| crystal | space group | case | theory | remark | result |
|---|---|---|---|---|---|
| amorphous mixed oxide of indium, gallium and zinc in the atomic proportions 3:2:1 | - | O atom (bonded to 1 Ga and 2 Zn; 3.48 Å from the defect) at an O vacancy holding one H (charge +1; as H on metal; the missing O was bonded to 1 In, 1 Ga and 1 Zn; nearest metals Ga at 1.8 Å, In at 2.1 Å, Zn at 2.3 Å, Ga at 3.1 Å and In at 3.7 Å) | DFT (r2SCAN) | not checked against measurements; a learned potential made the glass; without the cell's charged background, about 0.2 eV higher per unit of positive charge; with the core hole its sign may differ | initial-state contribution to the O 1s binding energy shift from the average over O atoms in the defect-free film -0.38 eV; O 1s BE shift (initial state only, same atom, defective minus pristine) -0.10 eV |
| the reactant complex of the gas-phase oxidative addition RhH(PF3)3 + NH3 → RhH2(NH2)(PF3)3 | - | singlet | r2SCAN-D4//ωB97X-D3(BJ) | not checked against measurements | H<sub>rel</sub> (298 K, separated reactants as zero) -93.4 kJ/mol |
| zinc-blende ZnS | F-43m | Cu migration by the vacancy mechanism, path: the lowest for long-range travel, on Zn's site, paired with a vacancy of Zn, charge -2 | DFT (r2SCAN) | not checked against measurements | ΔP<sub>min</sub>, lowest principal value of the transition-state elastic dipole tensor less the orientational average of the ground-state one (P > 0 for expansion) -3.5 eV; intermediate principal value of the saddle-point elastic dipole tensor relative to the orientation-averaged ground state (positive = expansive) -3.0 eV; largest principal value of the saddle-point elastic dipole tensor relative to the orientationally averaged ground-state dipole tensor (positive for lattice expansion) 1.8 eV |
| non-crystalline In-Ga oxide of metal composition In:Ga = 2:1 | - | O atom (bonded to 3 In and 1 Ga; 2.76 Å from the defect) at an O vacancy holding two H (charge +2; as one H on metal and a hydroxyl; the missing O was bonded to 1 In and 2 Ga; nearest metals Ga at 2.0 Å, Ga at 2.1 Å, In at 2.4 Å, In at 3.0 Å and Ga at 3.7 Å) | HSE06 on r2SCAN geometries | such values missed their lab check; a learned potential made the glass | nuclear quadrupole coupling constant C_Q of ¹⁷O -2.94 MHz |
| amorphous silicon oxycarbide with 9% C and no H (modelled as Si42C10O64) | - | reaction Si-O + CH3OH → Si-OCH3 + H-O of one molecule with one Si-O bond, at one 1.66 Å bond picked as typical, with the attacked Si bonded to 3 O and 1 C, and the leaving O to 2 Si at an angle of 129° to the bond | transition-state theory on r2SCAN+rVV10 | not checked against measurements; the glass is a bond-switching model; no tunnelling or back reaction | decadic logarithm of the kinetic prefactor in s⁻¹ with the zero-point vibrational term at 900 °C 11.3 |
| added Au atom in a-WSi<sub>2</sub> | - | seeded in the largest open-volume sites and relaxed, site-averaged | PBEsol on r2SCAN geometries | not checked against measurements; a learned potential made the glass | E<sub>sol</sub> vs. bulk Au 0.26 eV |
| hexagonal GaN (P63mc) with Ti substituting for 6.25% of the Ga atoms (2.7×10²¹ cm⁻³) | - | neutral dopant superlattice, lattice fixed at the undoped r2SCAN value, C<sub>s</sub> site, without SOC | TASK on r2SCAN geometries | not checked against measurements; another form is close in energy, and other methods may prefer it; dopant states pin the Fermi level, so the carrier count is an estimate | mean energy of the lowest majority-spin Ti d level in the conduction band above the valence band edge 3.50 eV; lower edge of the lowest majority-spin Ti d band in the conduction band relative to the VBM 3.38 eV; top of the lowest majority-spin Ti d level in the conduction band above the valence band edge 3.74 eV; occupation of the lowest majority-spin Ti d state in the CB 94 %; PDOS weight on Ti of the lowest majority-spin Ti-d conduction-band level 83 % |
| monoclinic zirconia | - | lithium incorporated on the zirconium sublattice, charge -2, spin 1/2, about C1 symmetry, nucleus: Zr with 7 O at 2.05 to 2.25 Å, 2.23 Å from the atom with the most spin | r2SCAN on HSE06 geometries | this charge is never the stable one; the isotropic part lacks core polarization; in a test radical the isotropic part was over 25% off the all-electron value | b(⁹¹Zr) (axial hf coupling, A∥ = a + 2b) 0.54 MHz |
| pristine Cu(100) | - | ordered monolayer of the thiol C6H5F9S (R-SH → RS* + ½ H2, R = 1H,1H,2H,2H-perfluorohexyl), 2.63 × 10¹⁴ molecules/cm², 1 per cell | rev-vdW-DF2 | this kind of calculation missed its lab check; without the metal adatoms that real thiolates bind; such tilts were far too large | polar angle of the tail axis measured from the substrate normal 59 deg |
| hydrogen interstitial defect in amorphous In-Ga-Zn oxide of metal composition In:Ga:Zn = 10:1:1 | - | N = 177 atoms, sample 6, E<sub>F</sub> − E<sub>CBM</sub> = 0, with respect to ½H<sub>2</sub> | HISS | a learned potential made the glass; the activation energy is too high, to judge by measurements | E<sub>form</sub>,min + E<sub>mig</sub> (long-range), charge +1 -0.05 eV |
| t-phase HfO<sub>2</sub> (P42/nmc) with 6.25% La (cation-site basis) and 1.56% compensating O vacancies (O-site basis) | - | epitaxially strained to the (111) plane of the polar phase at +3% biaxial strain, in its own lowest-energy orientation, single Hf<sub>30</sub>La<sub>2</sub>O<sub>63</sub> SQS | DFT (LDA) | the same calculation in r2SCAN+rVV10 missed its lab check; the tetragonal cell is distorted, and is tetragonal only on average; linear only in small fields | mean strain-clamped static permittivity, electronic plus ionic 29.0; static relative permittivity perpendicular to the film plane, strain held fixed, 4-fold axis inclined about 55° to the normal 23.6; ε<sub>min</sub>^S (static, smallest principal value) 21.8; ε<sub>2</sub>^S (static, ε<sub>1</sub>^S ≤ ε<sub>2</sub>^S ≤ ε<sub>3</sub>^S, principal values) 27.7; highest principal static k value at fixed strain 37.6 |
| reaction NiCp(NO)* + H* → Ni(NO)* + CpH* on Si-terminated NiSi2(111) precovered with 7.8 H per nm² | - | simulation cell of 1.15 nm² in the surface plane | rev-vdW-DF2 | the surface itself rearranges; the layer rearranges into a higher form than its reference, and a lower one may exist; DFT didn't follow the whole path | Ni–C distance in the transition state, breaking bond 2.03 Å; C-H separation at the saddle point for the nascent bond 2.76 Å; imaginary frequency of the transition state (magnitude, rigid slab) 114 cm^-1; Q<sub>ads</sub>^TS (Bader, net) -2.10 e; E<sub>ZPE</sub>(TS) − E<sub>ZPE</sub>(IS) -0.03 eV |
| gas-phase dissociation VCl3(NEt2) → VCl3 + NEt2 | - | - | PBE0-D3(BJ)//ωB97X-D3(BJ) | not checked against measurements | dissociation energy at 0 K 2.67 eV |
| first intermediate in the aqueous cleavage of the Si-Si bond of SiF3-SiH2CH3 (a cluster model of carbon-doped silicon) by water | - | 3 further explicit waters, in pure water, associative path; at this point: adduct | B3LYP-D4/C-PCM | - | d(Si–Si) for the bond to the leaving group 2.343 Å; interatomic distance between Si and O in the new bond 1.739 Å; angle between the newly bound group and the leaving group at the reaction center 123 deg |
| SiH3N(CH3)2 adsorbed on Ni/Si-terminated NiSi(111) precovered with 1.9 Me-amd per nm² | - | 1.54 nm² cell, Me-amd: N,N'-dimethylacetamidinate | rev-vdW-DF2 | this method missed its lab check on clean surfaces; the layer rearranges into a higher form than its reference, and a lower one may exist; an adsorbed state may be short-lived; it may split as it lands; the search may have missed a lower arrangement of the layer; the clean surface's cell may differ in width; it binds differently on the clean surface | adsorption energy penalty vs. the clean surface (positive = weaker binding) 0.23 eV |
| C_O with an additional H near the a-SiO<sub>2</sub>/a-InGaZnO<sub>4</sub> interface, model 2 | - | 3.4 Å deep in a-InGaZnO<sub>4</sub>, measured from interface 2 | hybrid DFT (HSE06) | one site in one model; the glass itself may hold the carrier; the passivant doesn't stay bonded at the defect; includes a wider rearrangement of the stack; an unsure charge correction; this method missed its lab check | E<sub>t</sub> − E<sub>v</sub> (+7/-1), a-InGaZnO<sub>4</sub> 2.51 eV |
| ferroelectric lithium niobate | - | rhenium incorporated on the lithium sublattice | DFT (r2SCAN) | the spin is unsure | unpaired-electron count n<sub>unp</sub> at a net charge of +6 0.0; unpaired-electron count n<sub>unp</sub> at a net charge of +5 1; unpaired-electron count n<sub>unp</sub> at a net charge of +4 2; unpaired-electron count n<sub>unp</sub> at a net charge of +3 3; unpaired-electron count n<sub>unp</sub> at a net charge of +2 2; unpaired-electron count n<sub>unp</sub> at a net charge of 0 0.0 |
| zinc-blende indium phosphide | - | arsenic interstitial, neutral charge state, 1 unpaired electron, defect concentration 1 × 10²⁰ cm⁻³ | r2SCAN + T-matrix and Boltzmann transport | this method missed its lab check; leaves out scattering by the defect's spin or reorientation; its structure depends on the supercell's size | mean phonon relaxation rate due to defect scattering at 0.5 THz 0.51 ns⁻¹; mean phonon relaxation rate due to defect scattering at 1 THz 50 ns⁻¹; mean phonon relaxation rate due to defect scattering at 1.5 THz 120 ns⁻¹; mean phonon relaxation rate due to defect scattering at 2 THz 84 ns⁻¹; mean phonon relaxation rate due to defect scattering at 3 THz 52 ns⁻¹ |
| Si<sub>0.5</sub>Ge<sub>0.5</sub>(100)-(2×1) with its dimer atoms each bearing one F | - | etch step F2(g) → F (on a further Ge) + F (on its neighbour Ge and a further Ge), with the surface's Ge-Ge parted (the first reaction of F2 near the Si-Ge back bond of (*Ge)2SiF2; once the site has reacted with 1 F2), near the site: one Ge atom starts bonded to Si at 2.37, Ge at 2.43, Ge at 2.44, Ge at 2.44 Å, 1.22 nm² cell | RPBE//r2SCAN+rVV10 | not checked against measurements; one random arrangement of the alloy | adsorption energy of the reactant in the initial state, negative when bound 0.19 eV; reaction energy referenced to the separated reactants -3.79 eV |
| bare β-Si3N4(10-10) | - | surface Si atom (bonded to 4 N; 0.6 Å below the adsorbate-free surface's top heavy atom; one of 3 alike) beside intact adsorbed HNMe2, coverage 0.76 per nm² | r2SCAN ΔSCF on r2SCAN+rVV10 geometries | its lab check passed, but had no case like this; a bond of the surface opens | Si 2p3/2 core ionization energy (relative to the vacuum level of the surface with no adsorbate, calibrated using one experimental peak) 108.24 eV; Si 2p3/2 BE shift from the substrate signal 0.85 eV; initial-state part of BE(Si 2p3/2) − BE(substrate Si 2p3/2) 0.95 eV; screening component of the substrate-referenced silicon 2p3/2 binding-energy shift -0.10 eV |
| the reaction CH3N* → CH3* + N* on Al/Ru-terminated RuAl(110) | - | - | r2SCAN+rVV10//rev-vdW-DF2 | the same calculation in rev-vdW-DF2 missed its lab check; the slab's lower magnetic state isn't used | energy barrier for the surface reaction from the adsorbed initial state 1.58 eV |
| RuSi (ruthenium monosilicide) | Pm-3m | zinc incorporated on the silicon sublattice | optB86b-vdW on r2SCAN geometries | not checked against measurements; may not be converged with the cell's size | Zn impurity formation energy, referenced to bulk Zn and bulk Si 0.24 eV |
| Ru<sub>2</sub>Al<sub>3</sub> | I4/mmm | phosphorus interstitial, ground-state configuration, P adjacent to 2 Al and 4 Ru | DFT (r2SCAN) | - | shortest P-Al interatomic distance 2.18 Å; shortest P-Ru interatomic distance 2.23 Å; distance from P to the nearest ideal Al lattice site 1.54 Å |
| gas-phase protolysis TaH3Cp2 + N2H4 → TaH2(NH2NH)Cp2 + H2 | - | - | ωB97M-V//ωB97X-D3(BJ) | this method missed its lab check on activation energies; part of the path wasn't followed, so the barrier may be higher | enthalpy barrier at 298 K with respect to the free reactants on the singlet potential energy surface 190.9 kJ/mol |